monoclinic AlGaSb2O8 (space group No. 3), under biaxial strain of +0.5% in the (001) plane; DFT (r2SCAN); E_strain: 0.625 meV atom⁻¹; avg. in-plane stress (+ = tension): 1.932 GPa
rhombohedral In2GaAl2Sb5 (space group No. 160); DFT (PBEsol); volume: 31 Å³/atom
monoclinic Cu2CdGeSeSTe2 (space group No. 8); DFT (PBEsol) (remark: without LO-TO splitting); highest phonon wavenumber at q = 0 (without LO–TO splitting): 309 1/cm
orthorhombic Sn2SeTe (space group No. 59); SCAN (remark: doubtful: it includes the strain energy of another functional's geometry); E_f: -0.2 eV atom⁻¹